{"compound": "a-Al-Si-B-O-N (cation ratio Al:Si:B = 64:25:11, N/(N+O) = 0.39)", "method": "r2SCAN+rVV10", "remark": "a learned potential made the glass", "harmonic heat capacity (100 K) [J/(g K)]": 0.214, "harmonic heat capacity (150 K) [J/(g K)]": 0.383, "harmonic heat capacity (200 K) [J/(g K)]": 0.534, "harmonic heat capacity (250 K) [J/(g K)]": 0.662, "harmonic heat capacity (300 K) [J/(g K)]": 0.767, "harmonic heat capacity (400 K) [J/(g K)]": 0.919}
{"compound": "amorphous C70H30 at 2.675 g/cm³", "method": "r2SCAN+rVV10", "remark": "a learned potential made the glass; the glass is under strong stress", "harmonic heat capacity (500 K) [J/(g K)]": 1.40, "harmonic heat capacity (600 K) [J/(g K)]": 1.64}